Computed values

- Ta2Nb5WC2N6 [I4mm]: LDA (remark: doubtful: the cell and its end members may not have kept one structure) ΔH_mix relative to TaNb3CN3 (P4mm) and TaW3CN3 (P4mm) 20.68 meV/atom
- CN3NbTaW2 [P4mm, No. 99]: PET-OMAD-S (machine-learned potential) ΔH_mix relative to TaNb3CN3 (P4mm) and TaW3CN3 (P4mm) 46.24 meV/atom